{"formula": "SrIr₂In₂", "sg": "I4/mmm", "xc": "r²SCAN", "formation energy per atom [eV atom⁻¹]": -0.43}
{"formula": "Ca28Ga11", "sg": "Imm2", "xc": "r²SCAN", "formation energy per atom [eV atom⁻¹]": -0.36}
{"formula": "CsAcGeO₄", "sg": "P2₁/m", "xc": "r²SCAN", "formation energy per atom [eV atom⁻¹]": -2.56}
{"formula": "Ag₆GaSn", "sg": "P4/mmm", "xc": "r²SCAN", "formation energy per atom [eV atom⁻¹]": 0.04}